KLaSiO4 in P21/c, no. 14 | r2SCAN | net magnetization 0.00 Bohr magnetons per atom
titanium cadmium boride Ti3Cd2B4 in P-3m1, no. 164 | r²SCAN+rVV10 | shear elastic modulus 87 GPa | Young modulus 219 GPa
gallium bismuth arsenide Ga12BiAs11 in P3m1, no. 156 | r2SCAN | ΔE_f -0.40 eV/atom
intermetallic KCa2La5Eu4 in P-3m1, no. 164 | r²SCAN+rVV10 | net magnetization 2.70 Bohr magnetons per atom
Cs4Zr12C9O6 in P-3, no. 147 | r²SCAN+rVV10 | mass density 3.80 g cm⁻³ | cohesive energy E_c 6.87 eV/atom
PtAs2 in Pa-3, (201) surface | r2SCAN (remark: may be polar) | surface energy σ 1.53 J/m2
magnesium mercury zinc selenide Mg30HgZnSe32 in Pm-3m, no. 221 | HSE06 | theoretical band gap E_g 1.70 eV
thulium silver selenide TmAgSe2 in Pnma, no. 62 | r2SCAN | incompressibility 56 GPa
Li2Zn3Sn2S8 in P-4, start: r²SCAN | G₀W₀@r²SCAN | smallest vertical quasi-particle gap at the G₀W₀ level with an r²SCAN reference 3.26 eV | difference between the direct and fundamental band gaps (G0W0 from r2SCAN) 0.00 eV
AgInSiSe4 in I-4, no. 82 | r2SCAN | shear elastic modulus 14 GPa | Young modulus 36 GPa
tungsten selenide WSe in P63/m, no. 176, (12-30) surface | r2SCAN | E_vac − E_F 5.44 eV
cesium carbide Cs3C14 in P-3m1, no. 164 | r²SCAN+rVV10 | net magnetization 0.00 Bohr magnetons per atom